At the r²SCAN on HSE06 geometries level, substitutional vanadium in diamond (C) (charge 0, spin 1/2, about D2d symmetry, nucleus: C with 4 C at 1.51 to 1.56 Å, 2.56 Å from the atom with the most spin, mean of 4 alike) (remark: in a test radical the isotropic part was over 25% off the all-electron value) shows an isotropic ¹³C hyperfine coupling a of 0.67 MHz and an axial ¹³C hyperfine coupling b (A∥ = a + 2b) of 0.93 MHz.